Computed values

V_O–H complex near the a-Al2O3/a-InGaZnO4 interface, within non-crystalline Al2O3, 0.6 Å from interface no. 1 by HSE06 (remark: one site in one model; a lower structure may be missing; the passivant doesn't stay bonded at the defect; its depth differs with its charge; not checked against measurements) -> binding energy of H relative to interstitial H at 5.2 Å into the amorphous Al2O3, positive for bound, EF at the a-InGaZnO4 VBM 0.17 eV, binding energy of H relative to interstitial H at 5.2 Å into the amorphous Al2O3, positive for bound, EF at the a-InGaZnO4 midgap 0.17 eV, EB, positive when bound, relative to interstitial H 5.2 Å deep in amorphous Al2O3, EF = E_CBM of amorphous InGaZnO4 0.17 eV